Simulation summary

## reactant-side complex in the gas-phase protolytic ligand exchange MoCl₅ + CH₃CH(CH₃)OH → Mo(CH₃CH(CH₃)O)Cl₄ + HCl, spin multiplicity 2
ωB97M-V//ωB97X-D3(BJ) results
remark: not checked against measurements
ΔH_298 with respect to the isolated reactants: -78.6 kJ/mol

## entrance complex for the Al(CH₃)₂ + SiH₃Cl abstraction channel of the gas-phase Al(CH₃)₂Cl + SiH₃ reaction, spin multiplicity 2
PW6B95-D3(BJ)//ωB97X-D3(BJ) results
remark: not checked against measurements
ΔH_298 with respect to the isolated reactants: -36.3 kJ/mol

## the reactant complex of the gas-phase protolysis NbF5 + CH3CH(CH3)OH → Nb(CH3CH(CH3)O)F4 + HF, singlet
ωB97M-V//ωB97X-D3(BJ) results
remark: not checked against measurements
ΔH_298 with respect to the isolated reactants: -102.3 kJ/mol

## an intermediate of the gas-phase silylation IrCl(CO)3 + SiH4 → Ir(SiH3)(CO)3 + HCl, singlet, whose only reacting bonds are the old Ir-Cl and the new Ir-Si
r2SCAN-D4//ωB97X-D3(BJ) results
remark: not checked against measurements
ΔH_298 with respect to the isolated reactants: -50.5 kJ/mol

## product complex of the gas-phase ligand exchange NbCl5 + Al(N(CH3)2)3 → Nb(N(CH3)2)Cl4 + Al(N(CH3)2)2Cl, in the singlet electronic state
ωB97M-V//ωB97X-D3(BJ) results
remark: not checked against measurements
ΔH_298 with respect to the isolated reactants: -161.9 kJ/mol

## reactant complex of the gas-phase reaction MoH2Cp2 + Si(OH)2(OSiH3)2 → MoH(OSi(OH)(OSiH3)2)Cp2 + H2, singlet; second reactant: a molecular model of a geminal silanol; surface modeled: silica
ωB97M-V//ωB97X-D3(BJ) results
remark: not checked against measurements
ΔH_298 with respect to the isolated reactants: -47.9 kJ/mol

## product complex of the gas-phase reaction Hf(CH3O)(MeCp)2(CH3) + HOSiH2OSiH2OH → Hf(OSiH2OSiH2OH)(CH3O)(MeCp)(CH3) + MeCpH, singlet; second reactant: a molecular model of a pair of neighbouring silanols; surface modeled: silica; MeCpH: 1-methylcyclopentadiene
PBE0-D3(BJ)//ωB97X-D3(BJ) results
remark: not checked against measurements
ΔH_298 with respect to the isolated reactants: -74.4 kJ/mol

## reactant complex of the gas-phase reaction Hf(CH3O)(MeCp)2(CH3) + HOSiH2OSiH2OH → Hf(OSiH2OSiH2OH)(MeCp)2(CH3) + CH3OH, singlet; second reactant: a molecular model of a pair of neighbouring silanols; surface modeled: silica
r2SCAN-D4//ωB97X-D3(BJ) results
remark: not checked against measurements
ΔH_298 with respect to the isolated reactants: -57.2 kJ/mol